Calculated properties

## Mn2AlB in Cmcm, orthorhombic
r²SCAN results
calculated E_gap: 0.00 eV

## NiPdP4 in P-1, triclinic
r2SCAN+D4 results
incompressibility: 124 GPa

## Li5AlH2F6 in P4332, cubic
HSE results
calculated minimum vertical gap between the valence and conduction bands: 6.77 eV

## CaAl2ThO6 in Pmn21
r²SCAN results
incompressibility: 195 GPa

## alpha-CaSiO3 in C2/c, monoclinic
HSE results
calculated minimum vertical gap between the valence and conduction bands: 6.54 eV

## NaBaBe3As3 in P4/nmm, tetragonal
r2SCAN+rVV10 results
theoretical density: 4.59 g cm⁻³
ΔE vs. competing phases: 7 meV/atom
cohesive energy: 3.71 eV/atom

## ordered In0.5Al0.5Se in I4/mcm, tetragonal
r2SCAN+rVV10 results
atomic volume: 25.3 Å^3/atom

## FrCdAs in P4/nmm, tetragonal
G0W0 with spin-orbit coupling results
calculated E_gap: 0.66 eV

## Fe5NiAl4(11-20) in R3m, rhombohedral
r²SCAN results
workfunction: 4.68 eV

## CdBrCl in Pnma, orthorhombic
r2SCAN+rVV10 results
theoretical density: 4.78 g cm⁻³
ΔE vs. competing phases: 12 meV/atom
cohesive energy: 2.58 eV/atom

## CuTi27N21 in Cm, monoclinic
r²SCAN results
theoretical density: 5.27 g cm⁻³
cohesive energy: 6.39 eV/atom
DOS(EF): 0.437 per eV per atom

## NaMg7Hg23BS32 in Cm, monoclinic
HSEsol results
theoretical density: 6.35 g cm⁻³
ΔE vs. competing phases: 43 meV/atom

## Sn2GeS3 in Pnma, orthorhombic
r2SCAN+rVV10 results
formation enthalpy: -0.43 eV/atom

## Sn2SiSe4 in P212121, orthorhombic
r2SCAN+rVV10 results
formation enthalpy: -0.46 eV/atom

## FeNiP(11-21) in P-62m, hexagonal, slab: large
RPBE results
fluorine adsorption energy calculated with the RPBE functional: -0.32 eV

## InAl6Sb7 in P63, hexagonal
r2SCAN+rVV10 results
incompressibility: 56 GPa

## Zn3Ga10GeAs14 in C2, (001) surface
r²SCAN results
surface energy per unit area: 0.71 J/m^2

## Ta3O6N in Pa-3
r²SCAN results
remark: no self-trapped carrier was found
electron self-trapping energy: 0.00 eV
small electron polaron binding energy on a metal or metalloid site: 0.00 eV

## Ge7Se12Cl4 in P-4, tetragonal
HSE results
calculated minimum vertical gap between the valence and conduction bands: 2.77 eV

## ordered Ba0.2Ca0.8S in I4/mmm, tetragonal
HSE results
calculated minimum vertical gap between the valence and conduction bands: 3.17 eV
calculated Eg (with SOC): 3.04 eV

## Ag3Ga2O6 in C2/m, monoclinic
r²SCAN results
theoretical density: 6.80 g cm⁻³
cohesive energy: 3.77 eV/atom
DOS(EF): 0.191 per eV per atom

## Ba11Bi4Te5 in Cc
HSE results
calculated E_gap: 1.61 eV

## FeGa2S4 in I-4, tetragonal
r²SCAN results
shear elastic modulus: 22 GPa
E: 57 GPa

## Ba3PS in P3m1, trigonal
r2SCAN+rVV10 results
incompressibility: 17 GPa